Computed values

PET-MAD-S 1.6+D3(BJ) (machine-learned potential) run on hexagonal WSeTe (P6_3mc), neutral Te_i defect, 24-atom supercell, referenced to the pure elements (remark: doubtful: the cell, or its vacuum, may be too small for this result) finished: formation energy = 3.76 eV
MACE-MPA-0+D3(BJ) (machine-learned potential) run on GeSiO4 (C2221), neutral Si-on-Ge antisite, 24-atom cell, from the pure elements finished: formation energy = -3.57 eV
DFT (PBE) run on orthorhombic Ti5Nb3Si8 (Cmmm), neutral V_Ti defect (site 3 of 3), 32-atom supercell, referenced to the pure elements finished: formation energy = 2.04 eV
r2SCAN+D3(BJ) run on WMoTe4 (P21/m), neutral H interstitial, 24-atom cell, from the pure elements (remark: doubtful: it includes the strain energy of another functional's geometry) finished: formation energy = 0.59 eV
vdW-DF-C09 run on tetragonal quicklime (I4/mmm), neutral H_i defect, O-rich chemical potentials, 32 atoms per supercell, biaxial ε_∥ = +3% in (001) (remark: doubtful: it includes the strain energy of another functional's geometry) finished: formation energy = 2.58 eV
PET-OMAD-S (machine-learned potential) run on orthorhombic SnPbSSe (Pmm2), neutral V_Pb defect, 32-atom supercell, referenced to the pure elements finished: formation energy = 1.23 eV
PET-OMat-S (machine-learned potential) run on gamma-silicon nitride (Fd-3m), neutral V_N defect, supercell size: 28 atoms, chemical potential limit: Si-rich finished: formation energy = 2.32 eV
DFT (PBEsol) run on rhombohedral ordered Sn1.5Ge1.5N4 (R-3m), neutral Li_i defect, 28-atom supercell, referenced to the pure elements finished: formation energy = 0.85 eV
PET-OMat-S (machine-learned potential) run on GdFeO3-type barium zirconium sulfide, neutral V_Ba defect, 40-atom supercell, referenced to the pure elements finished: formation energy = 6.45 eV
DFT-LDA run on Al2Ti5C3 MAX phase, neutral Al_Ti defect (site 3 of 3), 40-atom supercell, referenced to the pure elements finished: formation energy = 1.78 eV
DFT (PBEsol) run on monoclinic CoRuSi2 (P2_1), neutral V_Co defect, 32-atom supercell, referenced to the pure elements finished: formation energy = 1.23 eV
DFT-LDA run on NaBH4 (P42/nmc), neutral Na vacancy, 24-atom cell, from the pure elements (remark: doubtful: it includes the strain energy of another functional's geometry) finished: formation energy = 4.56 eV
DFT-LDA run on monoclinic PdPtSe2S2 (P2_1/c), neutral V_S defect, 24-atom supercell, referenced to the pure elements finished: formation energy = 2.82 eV
r2SCAN meta-GGA run on hexagonal RuZr2C (P6_3/mmc), neutral V_C defect, 32-atom supercell, referenced to the pure elements finished: formation energy = 2.10 eV
DFT (PBEsol) run on SrCuP (P63/mmc), neutral Cu-on-P antisite, 24-atom cell, from the pure elements finished: formation energy = 3.19 eV
r2SCAN+rVV10 run on rhombohedral GeBi2Te4 (R3m), neutral V_Ge defect, 28-atom supercell, referenced to the pure elements finished: formation energy = 1.01 eV